Q: What does r2SCAN+rVV10 give for monoclinic K2AlP2S7 [C2/m, #12]?
A: The shortest P–S bond length is 1.98 angstrom, the shortest Al–S bond length is 2.37 angstrom and the shortest K–S bond length is 3.18 angstrom.

Task: estimate the r2SCAN meta-GGA result for monoclinic Zr5TaN6 [C2/m, #12].
Answer: shear modulus of elasticity 151 GPa, Young's modulus E 383 GPa, Poisson's ratio ν 0.27, mass density 8.47 g/cc, hydrostatic bulk modulus 277 GPa and universal anisotropy index A^U 0.60

Q: What does r2SCAN meta-GGA give for monoclinic Rb2Na2CeO4 [C2/m, #12]?
A: The b-axis electron effective mass is 15 m₀.

Task: estimate the HSE06 hybrid DFT result for orthorhombic LuSeCl [Pmmn, #59].
Answer: calculated band gap 3.06 eV

Task: estimate the r2SCAN meta-GGA result for tetragonal BaSrCa2Rh [P4/mmm, #123].
Answer: electric field gradient (EFG) V_zz at rhodium nuclei 1.74 ×10²¹ V/m² and Rh quadrupolar asymmetry parameter η_Q 0.00

Task: estimate the r2SCAN meta-GGA result for monoclinic CaWB3 [P21/m, #11].
Answer: D(E_F) 0.24 per eV per atom

Task: estimate the r2SCAN meta-GGA result for monoclinic BaGaF5 [C2/c, #15].
Answer: shortest Ga–F bond length 1.83 angstrom and shortest Ba–F bond length 2.58 angstrom

Task: estimate the r2SCAN meta-GGA result for hexagonal MgZr2Zn6 [P6/mmm, #191].
Answer: plasma frequency 3.79 eV, root-mean-square Fermi velocity 5.21 ×10⁵ m/s, product of electrical resistivity ρ and carrier mean free path λ 18.8 ×10⁻¹⁶ Ω m², lowest free-carrier plasma energy 3.29 eV, maximum plasma frequency 4.64 eV and ρλ product along the best axis 11.7 ×10⁻¹⁶ Ω m²